LDA run on NaY3SiS7 [No. 173], neutral interstitial Na, 24-site supercell (remark: doubtful) finished: net spin moment of the cell = 0.000 μB, largest spin moment on one atom = 0.000 μB
r2SCAN run on Sc4C3 [No. 220], Mn on the Sc site, substituted fraction x = 1/16 finished: net spin moment of the cell = 4 μB, largest spin moment on one atom = 3.103 μB
HLE17 run on CaSn2O5 [No. 63], neutral Sn vacancy, 48-site supercell finished: net spin moment of the cell = 2 μB, largest spin moment on one atom = 0.772 μB
PBEsol run on ZnO2 [Pa-3], As substituting for O, 1 in 32 finished: net spin moment of the cell = 1 μB, largest spin moment on one atom = 0.103 μB
r2SCAN run on BiRhBr6, neutral Rh vacancy in a sheet, 32-site supercell finished: net spin moment of the cell = 3 μB, largest spin moment on one atom = 0.230 μB
r2SCAN run on α-Si3N4 [P31c], Re substituting for Si (site 1 of 2), 1 in 12 finished: net spin moment of the cell = 1 μB, largest spin moment on one atom = 0.481 μB
r²SCAN+rVV10 run on MnB2GeO6 [No. 148], Cd on the B site, substituted fraction x = 1/8 finished: net spin moment of the cell = 19 μB, largest spin moment on one atom = 4.440 μB
mBEEF run on VPt3S2Se6, Rh substituting for Pt (site 3 of 3) in a sheet, 16.7% Rh finished: net spin moment of the cell = 1 μB, largest spin moment on one atom = 1.379 μB
PBEsol run on Li2SiTeO6 [No. 146], Ta on the Te site, substituted fraction x = 1/7 finished: net spin moment of the cell = 1 μB, largest spin moment on one atom = 0.114 μB
r2SCAN run on double perovskite LiLa2RuO6, neutral interstitial O, 40-site supercell (remark: not the ground state) finished: net spin moment of the cell = 12 μB
r²SCAN+D3(BJ)-ATM run on Ga7N3As4 [No. 146], neutral Ga vacancy (site 1 of 3), 42-site supercell (remark: doubtful: the moment doesn't fit the electron count, so bands are partly filled on this k-mesh) finished: net spin moment of the cell = 0.778 μB, largest spin moment on one atom = 0.092 μB
r2SCAN run on FeAuZn [No. 129], Mo on the Fe site, substituted fraction x = 1/8 (remark: doubtful) finished: net spin moment of the cell = 19 μB
PBEsol run on Sc3MoO6 [R-3], Hf substituting for Sc, 1 in 12 (remark: doubtful: two programs disagree under PBEsol) finished: net spin moment of the cell = 11 μB
PBEsol run on CuF3 [No. 182], Cd on the Cu site, substituted fraction x = 1/6 finished: net spin moment of the cell = 1 μB, largest spin moment on one atom = 0.766 μB
WC run on α-cristobalite SiO2, Fe on the Si site, 25% Fe doping finished: net spin moment of the cell = 4 μB, largest spin moment on one atom = 2.783 μB
PBEsol run on Sr2AlBiO6 [No. 87], neutral Sr vacancy, 30-site supercell (remark: doubtful: the moment doesn't fit the electron count, so bands are partly filled on this k-mesh) finished: net spin moment of the cell = 1.658 μB, largest spin moment on one atom = 0.135 μB
LDA run on Ge9Si5 [Cm], neutral Ge vacancy (site 1 of 9), 42-atom cell (remark: doubtful) finished: net spin moment of the cell = 0.249 μB, largest spin moment on one atom = 0.022 μB
vdW-DF2 run on HgInAsSe [No. 160], Ti on the In site, substituted fraction x = 1/7 (remark: doubtful) finished: net spin moment of the cell = 0.004 μB, largest spin moment on one atom = 0.001 μB
PBEsol+SOC run on MgTe [F-43m], Hf substituting for Mg, 1 in 16 (remark: doubtful: the moment doesn't fit the electron count, so bands are partly filled on this k-mesh) finished: net spin moment of the cell = 1.793 μB, largest spin moment on one atom = 0.950 μB, largest orbital moment on one atom, in size = 0.301 μB
PBEsol+U+SOC run on Mg3V2O8 [Cmce], Na substituting for V, 1 in 4 finished: net spin moment of the cell = 4 μB, largest spin moment on one atom = 0.811 μB, largest orbital moment on one atom, in size = 0.011 μB
HSE06 run on MnCoPd6 [No. 123], neutral O in an interstitial position, 32-site supercell (remark: doubtful) finished: net spin moment of the cell = 33.72 μB
r2SCAN run on Sr2MoO5 [No. 12], Rb on the Sr site (6-fold site), substituted fraction x = 1/8 finished: net spin moment of the cell = 1 μB, largest spin moment on one atom = 0.466 μB
r²SCAN+D3(BJ) run on Hf2Sn2S3Se5 [No. 156], neutral Hf vacancy (next to 6 Se), 36-site supercell (remark: doubtful: the moment doesn't fit the electron count, so bands are partly filled on this k-mesh) finished: net spin moment of the cell = 2.256 μB, largest spin moment on one atom = 0.301 μB
r2SCAN run on chalcopyrite AgAlS2 [No. 122], Ti on the Ag site, substituted fraction x = 1/10 finished: net spin moment of the cell = 2.926 μB, largest spin moment on one atom = 1.796 μB